(-111)-oriented monoclinic HfO2 after surface hydroxylation (2.3 × 10¹⁴ terminal and 2.3 × 10¹⁴ bridging OH groups/cm²), surface Hf atom (bonded to 6 O, and to N of the adsorbate; 1.5 Å below the adsorbate-free surface's top heavy atom; one of 2 alike) beside the adsorbed product of the step O-H* + W(NtBu)2(NMe2)2 → O-W(NtBu)2(NMe2)* + HNMe2, adsorbed at an areal density of 0.76/nm² | PBEsol ΔSCF on r2SCAN+rVV10 geometries (remark: its lab check passed, but had no case like this; its calibration, in a metal, may not carry over; the product may have lower forms; less sure for a transition metal in a compound) | Hf 4f7/2 binding energy (referenced to the vacuum level of the adsorbate-free surface, calibrated to one measured line): 20.98 eV